Task: estimate the HSE06 hybrid DFT result for a (1 0 0) slab of TaNa2CsS4 in No. 121 (7.2 Å thin film).
Answer: VBM depth below vacuum 6.4 eV

Task: estimate the DFT-LDA result for a (1 0 0) slab of AgRbH2Br4 in No. 23 (9.2 Å thin film).
Answer: VBM depth below vacuum 5.7 eV